First-principles data

Crystal	Symmetry	System	Functional	Result
Sr2Pt2Al	C2/c	-	r2SCAN meta-GGA	reflectance (450 nm) 50 %; reflectance (550 nm) 58 %; reflectance (633 nm) 58 %; reflectance (650 nm) 58 %
Li6CuB4O10	P-1	-	r2SCAN+U	magnetisation 0.059 T
hexagonal Hf$_4$AuGaN$_2$	No. 187	-	r2SCAN meta-GGA	interband ε2 (0.5 eV) 41; interband ε2 (0.75 eV) 35; interband ε2 (1 eV) 35; interband ε2 (1.25 eV) 34; interband ε2 (1.5 eV) 30; interband ε2 (2 eV) 21
BaSr3Ir2	C2/m	-	r2SCAN+rVV10	energy of formation -0.2 eV/atom
orthorhombic Hf$_5$Ru$_6$Sb	No. 71	-	r2SCAN meta-GGA	energy of formation -0.7 eV/atom
SrLa5Zn6	Cmmm	-	r2SCAN meta-GGA	elastic constant (C44) 31.8 GPa; elastic constant (C55) 32.9 GPa; elastic constant (C66) 16.6 GPa
triclinic Ag$_6$ZnSb	No. 2	121Sb Mössbauer spectroscopy	r2SCAN meta-GGA	isomer shift against InSb (Sb) -1.32 mm/s; quadrupole coupling (Sb) -3.77 mm/s; field gradient Vzz (Sb) 8.60 ×10²¹ V/m²; field gradient's asymmetry (Sb) 0.28
triclinic Pd$_2$AsO$_4$	No. 2	-	r2SCAN meta-GGA	plasma frequency 1.82 eV; rms Fermi velocity 2.41 ×10⁵ m/s; resistivity times mean free path 50.9 ×10⁻¹⁶ Ω m²; lowest plasma frequency 0.53 eV; highest plasma frequency 3.03 eV; resistivity times mean free path along best axis 22.5 ×10⁻¹⁶ Ω m²
trigonal Ag$_6$Br$_5$F	No. 156	-	r2SCAN+rVV10	nearest neighbours (Ag–F) 2.30 Å; nearest neighbours (Ag–Br) 2.65 Å
tetragonal MgMnSb	No. 129	-	r2SCAN meta-GGA	sizes of spin moments (with spin-orbit coupling, Mn) 3.73 μB
trigonal Sr$_2$Pd$_{12}$P$_7$	No. 147	-	r2SCAN meta-GGA	interband ε2 (0.5 eV) 46; interband ε2 (0.75 eV) 42; interband ε2 (1 eV) 40; interband ε2 (1.25 eV) 30; interband ε2 (1.5 eV) 27; interband ε2 (2 eV) 15
tetragonal Zr$_3$Ni$_4$Bi$_2$Sb$_2$	No. 121	-	r2SCAN meta-GGA	shear modulus 63.1 GPa; Young's modulus 159 GPa; Poisson ratio 0.26; density 8.50 g/cm³; hydrostatic bulk modulus 110 GPa; universal anisotropy index 0.06